Computed values

| crystal | symmetry | case | theory | remark | result | observed |
|---|---|---|---|---|---|---|
| Zn3Al | Pm-3m | - | DFT-LDA | - | density of states within about 0.2 eV of the Fermi energy 0.290 states/eV per atom; average Fermi velocity 13.62 10⁵ m/s | - |
| La₃Tl₃S₃TeSe₂ | Cm, no. 8 | - | PET-OMat-S (machine-learned potential) | - | incompressibility 31 GPa | - |
| CsRbNa2Se2 | P4mm | - | r²SCAN+D3(BJ) | - | lowest ω_opt(Γ) (< 0 if imaginary) 55.98 cm⁻¹; mean clamped-ion dielectric constant 3.676; orientationally averaged refractive index in the long-wavelength limit 1.917; signed birefringence (n_ε − n_ω) -0.003 | - |
| Mg₂Pd₃Sb | P3̄m1, no. 164 | +1.2% biaxial strain in the (0001) plane | HSE | - | lowest ω_opt(Γ) (< 0 if imaginary) 67.23 cm⁻¹ | - |
| Ba₂Te₂SeS | P1, no. 1 | +2.4% biaxial strain in the (001) plane | GW (G₀W₀@r²SCAN) | - | calculated band gap 2.04 eV | - |
| HfCuGa | P6̄m2, no. 187 | on the lattice of HfAuGa | PET-OMat-S (machine-learned potential) | - | highest Γ-point phonon frequency of the simulation cell 187.0 cm⁻¹ | - |
| La2FeAlO6 | I4/m | +3% biaxial strain in the (001) plane, other dimensions held | GGA-PBEsol | not the ground state; without LO-TO splitting | highest-frequency Γ mode without LO–TO splitting 665 cm⁻¹ | - |
| MgPt₂Sn | I4/mmm, no. 139 | - | optB88-vdW | - | enthalpy of formation -0.63 eV per atom | - |
| ScRhCu2 | P4/mmm | - | GGA-PBEsol | - | elastic stiffness coefficient c13 115.4 GPa; elastic stiffness coefficient c33 225.6 GPa; elastic stiffness coefficient c44 96.60 GPa; VRH Poisson's ratio 0.314; polycrystalline longitudinal elastic wave velocity v_l 5.407 km s⁻¹; transverse acoustic velocity v_T in polycrystalline form 2.818 km s⁻¹ | - |
| CdLa3O | Pm-3m | +2% uniaxial strain along [110] | PET-MAD-S 1.6 (machine-learned potential) | - | E_strained − E_unstrained 2.674 meV per atom; stress along the uniaxial loading direction (positive for tension) 1.610 GPa | - |
| SrAuF₅ | P1̄, no. 2 | on the lattice of CaAuF5 | optPBE-vdW | - | calculated band gap 1.53 eV | - |
| In₂BNP₂ | Cm, no. 8 | -2.25% uniaxial strain along [001] | optPBE-vdW | - | volume 17.5 Å3/atom | - |
| La₄Zn₄AsP₃ | Imm2, no. 44 | - | HSE | - | calculated band gap 0.00 eV | - |
| SrAu₂Zn | R3̄m, no. 166 | - | GGA-PBEsol | - | Debye temperature (elastic) 187.6 K | - |
| TiTaMo₂O₆ | R3, no. 146 | - | r²SCAN | - | volume 10.8 Å3/atom | - |
| mercury dichloride | P3m1, no. 156 | - | r²SCAN | - | calculated band gap 2.49 eV | HgCl2 (Pnma): band gap 4.4 eV |